r2SCAN gives a neutral gallium monovacancy (site 4 of 6) in monoclinic Ga6InSb7 in Cm (42 atoms/cell) (remark: doubtful: the moment doesn't fit the electron count, so bands are partly filled on this k-mesh) a calculated gap between filled and empty levels of 0.000 eV. HSE06 gives a neutral silicon monovacancy (next to 2 Ge and 2 Si) in monoclinic GeSi2 in P2/m (48 atoms/cell) (remark: doubtful: the moment doesn't fit the electron count, so bands are partly filled on this k-mesh) a calculated gap between filled and empty levels of 0.000 eV, a net spin moment of the cell of 0.750 μB and a largest spin moment on one atom of 0.204 μB. HSE06 gives a neutral Ba vacancy in Ba2LaRuO6 in R-3 (30-atom cell) (remark: not the ground state) a calculated gap between filled and empty levels of 0.231 eV, a net spin moment of the cell of 7 μB and a largest spin moment on one atom of 1.876 μB. HSE06 predicts that a neutral nitrogen monovacancy (site 2 of 6) in orthorhombic Al5Ga2InN8 in Pmm2 (32 atoms/cell) has a calculated gap between filled and empty levels of 0.000 eV.